KLaSe<sub>2</sub> in R-3m, temperature: 300, mass of: K, mass: 204.4 by Boltzmann equation in r²SCAN, with K's mass set to 204.4 => off-diagonal share of the phonon thermal conductivity at 300 K from r2SCAN Boltzmann transport with one atomic species assigned a different mass 2.80 %, relative weight of four-phonon processes in the scattering of heat-conducting phonons at 300 K after changing the mass of one atomic species (r2SCAN Boltzmann transport) 12.1 %, mean free path above which phonons carry half of the heat at 300 K (Boltzmann transport equation, r²SCAN, altered mass for one element) 13.5 nm, r2SCAN phonon thermal conductivity in the a direction at 300 K from Boltzmann transport theory with one element's mass artificially altered 2.33 W/m·K, κ<sub>l</sub>,b (300 K, BTE, r2SCAN, mass substitution on one element) 2.33 W/m·K, c-axis lattice thermal conductivity at 300 K from the Boltzmann transport equation in r2SCAN with the atomic mass of one element altered 1.36 W/m·K
MgCd<sub>2</sub>Se<sub>3</sub> in Cmc2<sub>1</sub> by G0W0 with spin-orbit coupling => computed E<sub>g</sub> 2.6 eV
ScTi<sub>2</sub>Co<sub>3</sub> in P4/mmm by r²SCAN+rVV10 => computed E<sub>g</sub> 0.0 eV
Ba4Co2O9 in P-3m1 by r2SCAN => mass density 6.05 g/cm3, decomposition energy ΔE<sub>d</sub> (compound minus competing phases) 174 meV per atom, cohesion energy 4.87 eV/atom